## ScAlN₂ (P4/mmm), under biaxial strain of -1.2% in the (001) plane
GGA-PBEsol results
remark: without LO-TO splitting
highest phonon wavenumber at q = 0 (without LO–TO splitting): 621 1/cm